Calculated properties

Compound, Symmetry, Case, Functional, Electronic density of states near the Fermi level (within about 0.2 eV) [states/eV per atom], Spin polarization P close to the Fermi level [%], Maximum atom-resolved spin moment [μ_B]
(0001) Co₂Fe₂Ge surface, R3̄m, 12.4 Å thin film, r2SCAN+rVV10, 0.430, -20.44, 3.152